When the (001) surface of Pr2Ni5B4 (C2/m) (ending in Pr over B) is calculated with r2SCAN, the workfunction is 1.86 eV. We ran r2SCAN on a chemically disordered alloy of Ti₂Ga₀.₂₅Ge₀.₇₅C (P6₃/mmc) and found that its mean separation between nearest-neighbor titanium and gallium atoms is 2.76 angstrom, its mean separation between nearest-neighbor titanium and germanium atoms is 2.75 angstrom, its average NN distance d(Ga–Ga) is 3.04 angstrom, its mean separation between nearest-neighbor gallium and germanium atoms is 3.06 angstrom and its average NN distance d(Ge–Ge) is 3.10 angstrom. We ran r2SCAN on the (20-1) surface of La2Y3Pd2 (C2/m) (ending in La over Y) and found that its out-of-plane displacement of outer lanthanum atoms (positive away from the slab centre) is -0.31 angstrom. When the NiO₆Pt₂ (10-10) surface (P-31m) (terminated by a half layer of NiO₂, with PtO₂ beneath) is calculated with r2SCAN, the workfunction is 6.26 eV. We ran r2SCAN on the half-Heusler IrSbTi (100) surface (terminated by a half layer of Ir, with TiSb beneath) and found that its out-of-plane displacement of outer iridium atoms (positive away from the slab centre) is -0.41 angstrom. When the aragonite-type lanthanum orthoborate (001) surface (O-terminated, with La beneath) is calculated with r2SCAN, the filled surface-state position with respect to the VB maximum is 0.21 eV and the direction-averaged surface stress (tensile positive) is 0.8 N/m. When the Ba₂Nb₂O₇ (100) surface (Cmc2₁) (Ba₂Nb₂O₇-terminated, with Ba₂Nb₂O₇ beneath) is calculated with r2SCAN, the calculated forbidden gap width at the crystal surface is 2.30 eV. When the V_B–C_B center in h-boron nitride is calculated with HSE06 (remark: v_B(-3) may not be converged; v_B can rearrange into a lower defect), the pair binding energy (Fermi energy at the conduction band edge, positive if bound) is 1.51 eV. We ran PBE0 on the Ta_Zr–Ga_Zr center in m-zirconium(IV) oxide (remark: the host may rearrange around Ga_Zr–Ta_Zr(+2)) and found that its (2+/+) defect level above the top of the valence band is 0.75 eV. When the InS₄ScZn (001) surface (Imma) (terminated by a half layer of Zn, with Sc₂S₄ beneath, from the bulk band edges) is calculated with HSE06, the ionization potential is 6.51 eV. When the Oᵢ defect in dimagnesium silicate (Cmc2₁) is calculated with r2SCAN with HSE06 band edges, the (2+/0) defect level above the top of the valence band is 1.18 eV, the (2+/0) defect level below the bottom of the conduction band is 5.56 eV, the (0/-) defect level above the top of the valence band is 2.44 eV, the (0/-) defect level below the bottom of the conduction band is 4.31 eV, the (-/2-) defect level above the top of the valence band is 3.87 eV and the (-/2-) defect level below the bottom of the conduction band is 2.88 eV. When Hf₂PTe₂ (R-3m) is calculated with r2SCAN+rVV10, the monolayer strain on release from the crystal is 0.0 %, the stacking period per layer in the parent crystal is 9.85 angstrom and the d_min (interlayer, atom to atom) is 3.98 angstrom.